Calculated properties

formula; case; method; Co-N distance (center to ligand) [Å]; smallest N-Co-N angle [degrees]; largest N-Co-N angle [degrees]
gaseous Co(tBu-dad)2; name: bis(1,4-di-tert-butyl-1,4-diazabutadiene)cobalt; ωB97X-D3(BJ); 1.986; 84; 124